Computed values

| Compound | Functional | Remark | log10 k_fwd (s⁻¹) at 200 °C | log10 k_fwd (s⁻¹) at 300 °C | log10 k_fwd (s⁻¹) at 400 °C | Base-10 logarithm of the per-site reverse rate constant in s⁻¹ at 300 °C and unit coverages |
|---|---|---|---|---|---|---|
| CHNH* dissociation into CH* and NH* on Ru(10-15) | harmonic transition-state theory on r2SCAN+rVV10//rev-vdW-DF2 | the same calculation in rev-vdW-DF2 missed its lab check on barriers | 4.1 | 5.7 | 6.9 | -0.2 |